{"compound": "gaseous MoOCl(OEt)", "system": "name: chloro(ethoxo)oxomolybdenum", "method": "G0W0@ωB97X-D3(BJ)//ωB97X-D3(BJ)", "remark": "not checked against measurements", "vertical ionization energy from occupied level 19 (counted from the HOMO, degenerate levels as one) [eV]": 27.8, "vertical ionization energy from occupied level 20 (counted from the HOMO, degenerate levels as one) [eV]": 28.3, "vertical ionization energy from occupied level 21 (counted from the HOMO, degenerate levels as one) [eV]": 31.0}